Calculations on substitutional potassium on an copper site in a-Cu50Ta50 (averaged over sites) with r2SCAN (remark: not checked against measurements; a learned potential made the glass; some hops differ from the host atom's; only 2 sites gave a value; sites were chosen for an easy hop of the host's atom) yield a vacancy binding energy, Eb, with a neighbouring Cu vacancy (positive if attractive) of 0.84 eV.